Computed values

| formula | symmetry | method | net magnetic moment μ [μB per atom] |
|---|---|---|---|
| Mn$_4$Fe$_2$Ga$_3$ | P-3m1, #164 | r²SCAN | 2.10 |
| K$_3$CdB$_5$O$_{10}$ | P2$_1$/c, #14 | r²SCAN | 0.00 |
| Sr$_3$Zr$_2$O$_7$ | I4/mmm, #139 | r²SCAN | 0.00 |
| YMgIr | Pnma, #62 | r²SCAN | 0.00 |